Calculated properties

* bare β-Ga2O3(010), ligand transfer O* + COCl2 → O-COCl* + Cl*, which hands Cl to a top Ga atom (originally bonded to 3 O), 1.37 nm² cell: r2SCAN+rVV10 (remark: the surface is metastable, as it has a lower form) length of the new Cl-Ga bond in the product 2.16 Å, length of the new C-O bond in the product 1.28 Å